{"formula": "B2NP", "sg": "R3m", "case": "(11-20) plane strained biaxially by +1.6%, remaining dimensions unchanged", "xc": "PET-MAD-S 1.6 (machine-learned potential)", "strain energy E_s [meV atom⁻¹]": 8.165, "mean in-plane stress (negative in compression) [GPa]": 8.869}
{"formula": "BiSbSeTe2", "sg": "C2/m", "case": "+1.6% biaxial strain in the (100) plane", "xc": "PET-OMAD-S+D3(BJ) (machine-learned potential)", "strain energy E_s [meV atom⁻¹]": 2.108, "mean in-plane stress (negative in compression) [GPa]": 0.703}
{"formula": "2H-AlN", "case": "+3% (0001) biaxial strain", "xc": "MEAM (force field)", "strain energy E_s [meV atom⁻¹]": 17.37, "mean in-plane stress (negative in compression) [GPa]": 8.063}
{"formula": "alpha-Si3N4", "sg": "P31c", "case": "-2.4% biaxial strain in the (0001) plane", "xc": "MACE-MPA-0 (machine-learned potential)", "strain energy E_s [meV atom⁻¹]": 17.70, "mean in-plane stress (negative in compression) [GPa]": -11.29}
{"formula": "cubic perovskite ZnKF3", "sg": "Pm-3m", "case": "-2.4% [001] uniaxial strain, lateral dimensions fixed", "xc": "MACE-MPA-0 (machine-learned potential)", "strain energy E_s [meV atom⁻¹]": 3.079, "axial stress under uniaxial loading (tensile positive) [GPa]": -3.017}
{"formula": "hcp Fe", "case": "(10-10) plane strained biaxially by +2.25%, remaining dimensions unchanged", "xc": "SevenNet-0 (machine-learned potential)", "strain energy E_s [meV atom⁻¹]": 5.005, "mean in-plane stress (negative in compression) [GPa]": 1.897}
{"formula": "Rh4CuCoO8", "sg": "F-43m", "case": "uniaxial [001] strain of -1.5%", "xc": "PET-OMat-S (machine-learned potential)", "strain energy E_s [meV atom⁻¹]": 0.896, "axial stress under uniaxial loading (tensile positive) [GPa]": -1.638}
{"formula": "Pb4S2SeTe", "sg": "Cmmm", "case": "+2% [010] uniaxial strain, lateral dimensions fixed", "xc": "PBEsol", "strain energy E_s [meV atom⁻¹]": 4.358, "axial stress under uniaxial loading (tensile positive) [GPa]": 2.401}
{"formula": "ordered Ge0.5Si0.5O2", "sg": "Cmmm", "case": "+3% [100] uniaxial strain, lateral dimensions fixed", "xc": "r²SCAN", "remark": "doubtful", "strain energy E_s [meV atom⁻¹]": 12.45}
{"formula": "CuNi4FeS8", "sg": "F-43m", "case": "+1% uniaxial strain along [111]", "xc": "PET-OMAD-S (machine-learned potential)", "strain energy E_s [meV atom⁻¹]": 0.540, "axial stress under uniaxial loading (tensile positive) [GPa]": 1.207}
{"formula": "Co5Pd", "sg": "Amm2", "case": "+3% biaxial strain in the (001) plane, other dimensions held", "xc": "PBEsol", "remark": "doubtful", "strain energy E_s [meV atom⁻¹]": 30.28}
{"formula": "ordered Mg0.5Hg0.5I2", "sg": "P-4m2", "case": "+0.75% (001) biaxial strain", "xc": "optB88-vdW", "strain energy E_s [meV atom⁻¹]": 0.277, "mean in-plane stress (negative in compression) [GPa]": 0.141}
{"formula": "Ga3AlSb2As2", "sg": "Pmm2", "case": "+3% biaxial strain in the (100) plane", "xc": "r²SCAN", "strain energy E_s [meV atom⁻¹]": 18.58, "mean in-plane stress (negative in compression) [GPa]": 3.778}
{"formula": "WHfO4", "sg": "P21", "case": "uniaxial [100] strain of +2.4%", "xc": "PBE", "strain energy E_s [meV atom⁻¹]": 4.742, "axial stress under uniaxial loading (tensile positive) [GPa]": 5.829}
{"formula": "In4Ag6AuNi", "sg": "Cm", "case": "+1% (010) biaxial strain", "xc": "PET-OMAD-S (machine-learned potential)", "strain energy E_s [meV atom⁻¹]": 1.296, "mean in-plane stress (negative in compression) [GPa]": 1.151}
{"formula": "ordered In0.75Ga0.25N", "sg": "P3m1", "case": "+1% (0001) biaxial strain", "xc": "PET-OMat-S (machine-learned potential)", "strain energy E_s [meV atom⁻¹]": 2.291, "mean in-plane stress (negative in compression) [GPa]": 2.422}
{"formula": "Re4As6S3", "sg": "R3m", "case": "-2% uniaxial strain along [11-20]", "xc": "MACE-MPA-0 (machine-learned potential)", "strain energy E_s [meV atom⁻¹]": 3.142, "axial stress under uniaxial loading (tensile positive) [GPa]": -2.610}
{"formula": "Li2GeO3", "sg": "Cmc21", "case": "+1% biaxial strain in the (010) plane, other dimensions held", "xc": "PBE", "strain energy E_s [meV atom⁻¹]": 1.129, "mean in-plane stress (negative in compression) [GPa]": 1.607}
{"formula": "Pb3Se2Te", "sg": "P-3m1", "case": "-0.75% biaxial strain in the (0001) plane", "xc": "PW91", "strain energy E_s [meV atom⁻¹]": 0.763, "mean in-plane stress (negative in compression) [GPa]": -0.508}
{"formula": "Co4Hf4Ge7", "sg": "I4/mmm", "case": "+0.5% biaxial strain in the (001) plane", "xc": "PBE", "strain energy E_s [meV atom⁻¹]": 0.841, "mean in-plane stress (negative in compression) [GPa]": 1.778}
{"formula": "CdZn3S2SeTe", "sg": "Cm", "case": "(001) plane strained biaxially by +1.5%, remaining dimensions unchanged", "xc": "PBEsol", "strain energy E_s [meV atom⁻¹]": 4.045, "mean in-plane stress (negative in compression) [GPa]": 1.996}
{"formula": "cubic SnTe", "case": "-2% (110) biaxial strain", "xc": "PBEsol", "strain energy E_s [meV atom⁻¹]": 8.238, "mean in-plane stress (negative in compression) [GPa]": -2.109}
{"formula": "cubic SrSi2", "case": "-1.5% (111) biaxial strain", "xc": "PBEsol", "strain energy E_s [meV atom⁻¹]": 4.980, "mean in-plane stress (negative in compression) [GPa]": -2.261}
{"formula": "K2NiF4-type SnBa2O4", "case": "-2.4% (001) biaxial strain", "xc": "CHGNet 0.3.0+D3(BJ) (machine-learned potential)", "strain energy E_s [meV atom⁻¹]": 9.959, "mean in-plane stress (negative in compression) [GPa]": -4.623}